Calculated properties

When the reaction Al(CH3)* → Al* + CH3* on Mo(321) is calculated with optB88-vdW//rev-vdW-DF2 (remark: the same calculation in rev-vdW-DF2 missed its lab check), the reaction barrier measured from the adsorbed reactant is 0.16 eV.
We ran optB88-vdW//rev-vdW-DF2 on the surface reaction CH2C_ads → CHC_ads + H_ads on Ir(111) with 7.8 × 10¹⁴ cm⁻² of preadsorbed O (supercell area of 1.03 nm²) (remark: the same calculation in rev-vdW-DF2 missed its lab check on clean surfaces' barriers) and found that its reaction barrier measured from the adsorbed reactant is 1.97 eV, its Ea,rev (from separately adsorbed products) is 0.62 eV and its ETS(covered) − ETS(clean), both relative to the gas phase is 1.55 eV.
When the surface reaction CH3O_ads → HCHO_ads + H_ads on single-crystal Ru(10-15) is calculated with RPBE//rev-vdW-DF2, the reaction barrier measured from the adsorbed reactant is 0.69 eV.
When the elementary step NH2NH* → NH2* + NH* on TiN(100) with mixed N/Ti termination is calculated with optB88-vdW//rev-vdW-DF2 (remark: the same calculation in rev-vdW-DF2 missed its lab check), the reaction barrier measured from the adsorbed reactant is 0.81 eV.
We ran r²SCAN+rVV10//rev-vdW-DF2 on the reaction Rh(acac)3* → Rh(CH3C(O)CHC(CH2)O)(acac)2* + H* on Rh(111) precovered with 10.2 Si per nm² (1.57 nm² cell, acac: acetylacetonate) (remark: the same calculation in rev-vdW-DF2 missed its lab check on clean surfaces' barriers; the barrier may be too high, as the path starts above the reactants' lowest state; the surface itself rearranges; the slab's lower magnetic state isn't used) and found that its reaction barrier measured from the adsorbed reactant is 0.84 eV, its apparent activation energy relative to the gas-phase reactant is -1.79 eV and its ETS(covered) − ETS(clean), both relative to the gas phase is 1.16 eV.
When the dissociation of adsorbed Al(C2H5)F2 into adsorbed AlF2 and C2H5 on the Al-terminated Al3Ti(110) surface is calculated with optB88-vdW//rev-vdW-DF2 (remark: the same calculation in rev-vdW-DF2 missed its lab check; the top lies below the separated reactants or products), the reaction barrier measured from the adsorbed reactant is 0.53 eV and the apparent activation energy relative to the gas-phase reactant is -1.42 eV.
We ran RPBE//rev-vdW-DF2 on the fragmentation of surface-bound CH3CH into surface-bound CH3 and CH on the Si-terminated (021) plane of C49-type TiSi2 (a shortest, b longest) and found that its reaction barrier measured from the adsorbed reactant is 1.79 eV.
When the reaction NbCp(CO)4* → Nb(cyclo[CCHCHCHCH])(CO)4* + H* on Si-terminated NbSi2(10-12) is calculated with rev-vdW-DF2 (remark: this method missed its lab check; the surface itself rearranges; the barrier may be far too high, as the path may not begin at the reactant's lowest pose; only an estimate, as no saddle converged), the reaction barrier measured from the adsorbed reactant is 0.80 eV and the apparent activation energy relative to the gas-phase reactant is -0.79 eV.